DD-PBE0 on HSE06 geometries run on bixbyite indium sesquioxide in Ia-3, #206, Mg_In–Va_In center, charge -1, spin 1/2, on the In site with 6 O at a mean 2.18 Å and the In site with 6 O at a mean 2.19 Å, about C1 symmetry, nucleus: O with 1 O at 1.31 Å and 1 In at 2.47 Å, with the most spin (remark: the sign means little, as η is near 1) finished: nuclear quadrupole coupling constant of ¹⁷O = 14.8 MHz
rev-vdW-DF2 run on adsorbed SiHOH on Mo(111) finished: net Bader charge of the adsorbate = -0.66 e, ΔΦ upon adsorption (1 adsorbate per 1.2 nm²) = -0.09 eV, highest unscaled harmonic adsorbate frequency ω_max = 3570 cm^-1
ωB97X-D3(BJ) run on gaseous SnF2Cl⁺, singlet, cation of: chlorodifluorotin finished: harmonic normal-mode frequency no. 1 of 6 counted from the lowest = 116 cm^-1, harmonic normal-mode frequency no. 2 of 6 counted from the lowest = 143 cm^-1, harmonic normal-mode frequency no. 3 of 6 counted from the lowest = 163 cm^-1, harmonic normal-mode frequency no. 4 of 6 counted from the lowest = 464 cm^-1, harmonic normal-mode frequency no. 5 of 6 counted from the lowest = 730 cm^-1, harmonic normal-mode frequency no. 6 of 6 counted from the lowest = 746 cm^-1
r2SCAN+rVV10 run on h-BN in P63/mmc, interstitial Cl finished: net atomic charge of Cl from Bader analysis, defect charge state +1 = -0.02 e, net atomic charge of Cl from Bader analysis, defect charge state 0 = -0.39 e, net atomic charge of Cl from Bader analysis, defect charge state -1 = -0.75 e
r2SCAN+rVV10 run on OH-covered monoclinic HfO2(-111) (2.3 terminal OH nm⁻², 2.3 bridging OH nm⁻²), band of the bend of OH bonded to Hf (one mode per cell) at the reacting site before the step OH* + CF3COOH → O2CCF3* + H2O, simulation cell of 1.3 nm² (remark: such values missed their lab check in r2SCAN+rVV10) finished: wave number (harmonic) = 689 cm^-1
RPBE//rev-vdW-DF2 run on the reaction SiH2I2* → SiHI2* + H* on Si-terminated CoSi2(111) (remark: the saddle is mainly another motion than the bond's breaking) finished: Ea,app (from the gas-phase reactant) = 0.49 eV
ωB97X-D3(BJ) run on gaseous CoFCl2⁺, quartet, rearranged, cation of: dichlorofluorocobalt finished: Hirshfeld charge on Co = 0.72 e, Hirshfeld charge on F = -0.23 e, lowest Cl Hirshfeld atomic charge = 0.25 e, highest net charge on an individual chlorine atom from Hirshfeld population analysis = 0.26 e, Hirshfeld spin on Co = 2.73, Hirshfeld spin on F = 0.20
PBE0-D3(BJ)/SMD//B3LYP-D4 with 12 explicit outer waters run on ionization equilibrium [VO2Cl(OH)]⁻ ⇌ H⁺ + [VO3Cl]²⁻ in water (remark: the same calculation in ωB97M-V/SMD missed its lab check; the method's mean absolute error on like measurements is 2.2 log units) finished: pKa value at 25 °C = 6.3
CCSD(T)//ωB97X-D3(BJ) run on the gas-phase dissociative ionization e⁻ + CH3CHF → CH3CF⁺ + H + 2 e⁻, parent molecule: 1-fluoroethyl radical (remark: not checked against measurements) finished: thermochemical onset at 0 K = 12.74 eV
DFT-PBEsol run on ZrAl in Cmcm, antisite disorder, long-range order parameter 0.75, where 1 is ordered and 0 random (remark: a cell changed shape, which a film might not allow) finished: smallest nearest-neighbour separation between aluminum atoms = 2.56 Å, minimum interatomic distance r_min for Al-Zr pairs = 2.74 Å, smallest nearest-neighbour separation between zirconium atoms = 2.77 Å
HSE06 on r2SCAN geometries run on ZnO in P63mc, I2 stacking fault on (0001), in a short supercell (remark: the same calculation in r2SCAN missed its lab check on alloys) finished: fault energy per unit area = 81.2 mJ/m²
optB88-vdW on rev-vdW-DF2 geometries run on bare (101) surface of anatase TiO2, ordered monolayer of the thiol C10H5F17S (R-SH → RS* + H*, R = 1H,1H,2H,2H-perfluorodecyl, H* on a surface anion), 3.45 × 10¹⁴ molecules/cm², 2 per cell (remark: this kind of calculation missed its lab check; such changes were mostly too negative; protons moved, so the layer isn't quite the equation's product) finished: work function shift ΔΦ on coating (vacuum-level step, excluding band bending) = 0.25 eV
DFT-r2SCAN run on Ti at the Cu(111)/C-terminated 3C-SiC(-1-1-1) coincidence interface, areal solute density 1/0.72 nm⁻², commensurate 13:9 surface cells, θ = 13.9°, ε(SiC) = -1.4%, -1.4% (remark: this method missed its lab check; an idealized interface, with no sites tried inside the SiC) finished: free-surface minus interface segregation energy per solute atom (Rice-Wang, negative = embrittling), with the solute on the Cu fracture surface = 1.79 eV, change in work of separation per unit area (solute on the Cu fracture surface) = 0.40 J/m²
DFT-r2SCAN run on glassy Ga2O3, O atom (bonded to 3 Ga; 3.16 Å from the defect) at interstitial H (charge +1; as a hydroxyl; nearest metals Ga at 2.4 Å, Ga at 2.5 Å, Ga at 2.8 Å, Ga at 3.3 Å and Ga at 3.3 Å) (remark: such values missed their lab check; a learned potential made the glass; includes a lasting rearrangement of the glass) finished: ¹⁷O quadrupolar coupling constant C_Q = 4.91 MHz, asymmetry ηQ of the quadrupole coupling tensor = 0.70
HSE06 on r2SCAN geometries (VASP) run on carbon in Fd-3m, #227, In_C at the ISF on the (111) plane, -1 charge state, referenced to the corresponding site in the bulk (remark: not checked against measurements) finished: site energy at 0.3 Å from the fault center (hexagonal stacking) = -0.974 eV, site energy at 1.8 Å from the fault center (hexagonal stacking) = -0.340 eV
HISS + one-dimensional multiphonon theory with HSE06 coupling run on sapphire (aluminium oxide), Se_O defect, spin magnetic moments of 1 and 0 μB in charge states +3 and +2, respectively, metastable in charge state +3 (remark: one charge is never the lowest (negative U); the repulsion is overstated; such values missed their lab check badly, and real capture can be far faster) finished: hole capture cross-section σp at room temperature via direct multiphonon emission, defect charge q = +2 before capture = 7.2e-20 cm²
r2SCAN-D4/SMD//B3LYP-D4 run on cleavage of the Mo–O bond by NH3 in water for the MoO2(OH)-OMoO2OH cluster model of MoO3, 3 added explicit waters, c(etchant) = 1 mol/L, via initial addition of the new group to the metal (remark: this method missed its lab check; the metal has fewer neighbors than in many solids, so may react far more easily than its film; the metal may hold too few waters; ωB97M-V's barriers on metals are below measured ones; forms with a further bridge, which can be much lower, were left out) finished: activation free energy at 25 °C (largest rise from the reactants or any earlier minimum) = 75.4 kJ/mol, log10(k_Eyring/s⁻¹) per bond at 25 °C with 1 mol/L etchant = -0.4
r2SCAN+rVV10 run on 180° ferroelectric domain wall parallel to (010) in the polar orthorhombic (Pca2_1) phase of Hf0.5Zr0.5O2, with the tetragonal pattern reversed and the polar layers in register, which is locally Pbca, cations ordered in planes that alternate along c, at -2% biaxial strain across the polar axis (remark: not checked against measurements) finished: calculated band gap (of a single domain, on the supercell's k-mesh) = 4.5 eV, calculated band gap (with the walls, on the supercell's k-mesh) = 4.5 eV, VBM position relative to the single-domain VBM = -0.01 eV, conduction band minimum relative to that of a single domain = -0.03 eV
ωB97X-D3(BJ) run on gaseous TiMeF2⁻, triplet, anion of: difluoro(methyl)titanium (remark: a ground state's spin is unsure) finished: Hirshfeld charge on Ti = 0.18 e, total Hirshfeld charge of the methyl group = -0.41 e, Hirshfeld partial charge on each fluorine atom = -0.38 e, Hirshfeld spin on Ti = 1.89, methyl Hirshfeld spin population = 0.08, Hirshfeld spin density on each fluorine atom = 0.01
r2SCAN-D4/SMD//B3LYP-D4 with no outer waters run on aqueous conversion of [Y(NH3)(OH)(H2O)6]²⁺ (dodecahedral, singlet) to [Y(NH3)(OH)(H2O)5]²⁺ (capped octahedral, singlet), water gained or lost referenced to the liquid (remark: not checked against measurements) finished: ΔG° at 25 °C = 0.6 kJ/mol
DD-r2SCAN run on wurtzite AlN in P63mc, O on N's site next to a vacancy of Al, in its lowest form at each charge (remark: not checked against measurements) finished: (-1/-2) defect level above the top of the valence band = 2.99 eV, pressure coefficient of ε(-1/-2) − EV = 5 meV/GPa, pressure coefficient of EC − ε(-1/-2) = 39 meV/GPa
r2SCAN-D4//PBE0-D3(BJ) run on gas-phase reaction Si(NEtMe)4 → Si(NEtMe)3 + NEtMe (remark: not checked against measurements) finished: DH_298 (bond dissociation enthalpy) = 372.5 kJ/mol
RPBE//r2SCAN+rVV10 run on clean Ni(111) surface after uptake of 14.4 S atoms/nm², cell area 0.62 nm² (remark: a rebuilt layer, which a real surface needn't reach; its electronic state is in doubt; r2SCAN+rVV10 missed its lab check on level shifts) finished: WF = 5.09 eV, change in work function from the unmodified surface = 0.17 eV
G0W0 from r2SCAN + r2SCAN relaxation energies run on magnesia, Cu_Mg defect (remark: less sure for a partly filled d or f shell; the host's gap may be too narrow; not converged with the cell's size; not checked against measurements) finished: (0/-1) defect level above the top of the valence band = 4.90 eV